We ran r2SCAN+rVV10 on Sr<sub>4</sub>PCl<sub>5</sub> (Immm) and found that its average net Bader charge per Sr atom is 1.56 e, its average net Bader charge per P atom is -2.01 e and its average net Bader charge per Cl atom is -0.84 e.
When Am<sub>3</sub>CmZr<sub>4</sub>O<sub>14</sub> (R-3m) is calculated with r2SCAN, the average net Bader charge per Am atom is 2.11 e, the mean net Bader charge per curium atom is 2.16 e, the average net Bader charge per Zr atom is 2.68 e and the average net Bader charge per O atom is -1.37 e.
When Ca3Ru (Pnma) is calculated with r2SCAN, the average net Bader charge per Ca atom is 1.11 e and the average net Bader charge per Ru atom is -3.33 e.
We ran r2SCAN on AgCuCa<sub>2</sub> (P4/mmm) and found that its average net Bader charge per Ca atom is 1.31 e, its average net Bader charge per Cu atom is -1.36 e and its average net Bader charge per Ag atom is -1.26 e.
When BiBaF<sub>7</sub> (P2<sub>1</sub>/c) is calculated with r2SCAN, the average net Bader charge per Ba atom is 1.78 e, the average net Bader charge per Bi atom is 3.01 e and the average net Bader charge per F atom is -0.68 e.
We ran r2SCAN on ScRh4Sn2 (R-3m) and found that its average net Bader charge per Sc atom is 1.58 e, its average net Bader charge per Rh atom is -0.70 e and its average net Bader charge per Sn atom is 0.61 e.
We ran r2SCAN on InZn<sub>2</sub>Pd<sub>4</sub>Zr (P4/mmm) and found that its average net Bader charge per Zr atom is 1.74 e, its average net Bader charge per Pd atom is -0.76 e, its average net Bader charge per Zn atom is 0.30 e and its average net Bader charge per In atom is 0.70 e.
When Al<sub>9</sub>Ag<sub>6</sub>La<sub>2</sub> (P6/mmm) is calculated with r2SCAN, the average net Bader charge per La atom is 1.46 e, the average net Bader charge per Ag atom is -1.25 e and the average net Bader charge per Al atom is 0.51 e.